| crystal | case | theory | remark | result |
|---|---|---|---|---|
| aqueous cleavage of the Hf-O bond of Hf(OH)3-OTi(OH)3 (a cluster model of doped or mixed HfO2) by H3PO4 | 3 further explicit waters, etchant at 1 mol/L, a path on which the metal first binds the new group | LC-ωPBE-D3(BJ)/SMD//B3LYP-D4 | this method missed its lab check; the change with temperature is unreliable; the metal has fewer neighbors than in many solids, so may react far more easily than its film; the metal may hold too few waters; ωB97M-V's barriers on metals are below measured ones; forms with a further bridge, which can be much lower, were left out | lg(k/s⁻¹) per bond from Eyring theory at 80 °C and c(etchant) = 1 mol/L 0.7; lg(k/s⁻¹) per bond from Eyring theory at 160 °C and c(etchant) = 1 mol/L 2.7 |
| In-As bond breaking by HF(aq) in InAs modeled as an InCl2(H2O)-AsH2 cluster | 3 further explicit waters, etchant at 1 mol/L, a path on which the metal first binds the new group | PBE0-D3(BJ)/SMD//B3LYP-D4 | this method missed its lab check; the change with temperature is unreliable; the metal has fewer neighbors than in many solids, so may react far more easily than its film; the metal may hold too few waters; ωB97M-V's barriers on metals are below measured ones | lg(k/s⁻¹) per bond from Eyring theory at 80 °C and c(etchant) = 1 mol/L 2.6 |
| Si-O bond breaking by HF(aq) in SiO2 modeled as a Si(OSiH3)2(OH)-OSiH3 cluster | 3 further explicit waters, etchant at 1 mol/L, associative path | ωB97M-V/C-PCM//B3LYP-D4 | this method missed its lab check; the change with temperature is unreliable | lg(k/s⁻¹) per bond from Eyring theory at 80 °C and c(etchant) = 1 mol/L 1.2 |
| aqueous cleavage of the Si-O bond of Si(CH2Cl)(OH)2-OSiH3 (a cluster model of a low-k film or a silane's monolayer) by water | 3 further explicit waters, in pure water, associative path | r2SCAN-D4/SMD//B3LYP-D4 | this method missed its lab check; the change with temperature is unreliable | log10 of the per-bond transition state theory rate in s⁻¹ at 80 °C in pure H2O -0.1; log10 of the per-bond transition state theory rate in s⁻¹ at 160 °C in pure H2O 0.4 |
| aqueous Si-Si cleavage reaction between NH3 and the Si(SiH3)F2-SiH3 cluster model of silicon | 3 further explicit waters, etchant at 1 mol/L, associative path | r2SCAN-D4/SMD//B3LYP-D4 | this method missed its lab check; the change with temperature is unreliable | lg(k/s⁻¹) per bond from Eyring theory at 80 °C and c(etchant) = 1 mol/L -2.9 |
| aqueous cleavage of the Si-C bond of Si(OH)3-C≡CH (a cluster model of a low-k film, as made or after a plasma) by water | 3 further explicit waters, in pure water, associative path | r2SCAN-D4/SMD//B3LYP-D4 | this method missed its lab check; the change with temperature is unreliable | log10 of the per-bond transition state theory rate in s⁻¹ at 80 °C in pure H2O -3.2; log10 of the per-bond transition state theory rate in s⁻¹ at 160 °C in pure H2O -1.9 |
| aqueous acid attack by H3O⁺ on cluster-modeled ScN (Sc(OH)2(H2O)-NHSc(OH)2(H2O)) with hydrolytic Sc-N bond rupture | 3 further explicit waters, etchant at 1 mol/L, hydrolysis | LC-ωPBE-D3(BJ)/SMD//B3LYP-D4 | this method missed its lab check; the change with temperature is unreliable; the metal has fewer neighbors than in many solids, so may react far more easily than its film; the metal may hold too few waters; ωB97M-V's barriers on metals are below measured ones; forms with a further bridge, which can be much lower, were left out | lg(k/s⁻¹) per bond from Eyring theory at 80 °C and c(etchant) = 1 mol/L 3.8; lg(k/s⁻¹) per bond from Eyring theory at 160 °C and c(etchant) = 1 mol/L 5.2 |
| Si–O hydrolysis (cluster: Si(OH)2F-OSi(OH)3, model for: SiO2, reagent and solvent: water) | 3 further explicit waters, in pure water, associative path | LC-ωPBE-D3(BJ)/SMD//B3LYP-D4 | this method missed its lab check; the change with temperature is unreliable | log10 of the per-bond transition state theory rate in s⁻¹ at 80 °C in pure H2O 3.4; log10 of the per-bond transition state theory rate in s⁻¹ at 160 °C in pure H2O 3.4 |
| Ge(GeH3)(SiH3)(OH)-GeH3/H2O etch reaction (SiGe cluster model, Ge-Ge bond breaking, aqueous) | 3 further explicit waters, in pure water, direct path with no adduct | r2SCAN-D4/SMD//B3LYP-D4 | this method missed its lab check; the change with temperature is unreliable; ωB97M-V's barriers for Ge and SiGe are far above those from measured etch rates | log10 of the per-bond transition state theory rate in s⁻¹ at 80 °C in pure H2O -9.2; log10 of the per-bond transition state theory rate in s⁻¹ at 160 °C in pure H2O -6.6 |
| aqueous cleavage of the B-N bond of B(OH)2-NHB(NH2)2 (a cluster model of boron nitride) by water (helped by H3PO4) | 3 further explicit waters, etchant at 1 mol/L, associative path | LC-ωPBE-D3(BJ)/SMD//B3LYP-D4 | this method missed its lab check; the change with temperature is unreliable | lg(k/s⁻¹) per bond from Eyring theory at 80 °C and c(etchant) = 1 mol/L 5.5; lg(k/s⁻¹) per bond from Eyring theory at 160 °C and c(etchant) = 1 mol/L 4.9 |
| the aqueous cleavage of the Si-O bond of SiH2(OSiH3)-OSiH3 (a cluster model of hydrogen silsesquioxane) by acid hydrolysis with H3O⁺ | 3 further explicit waters, etchant at 1 mol/L, associative path | DLPNO-CCSD(T)/CBS//B3LYP-D4 plus ωB97M-V/SMD solvation | this method missed its lab check; the change with temperature is unreliable; probably too high, as the hydronium must stay beside the bond | lg(k/s⁻¹) per bond from Eyring theory at 80 °C and c(etchant) = 1 mol/L -1.9; lg(k/s⁻¹) per bond from Eyring theory at 160 °C and c(etchant) = 1 mol/L -1.0 |
| aqueous Si-Si cleavage reaction between NH3 and the SiH2(SiH3)-SiH3 cluster model of silicon | 3 further explicit waters, etchant at 1 mol/L, direct path with no adduct | ωB97M-V/C-PCM//B3LYP-D4 | this method missed its lab check; the change with temperature is unreliable | lg(k/s⁻¹) per bond from Eyring theory at 80 °C and c(etchant) = 1 mol/L -11.1 |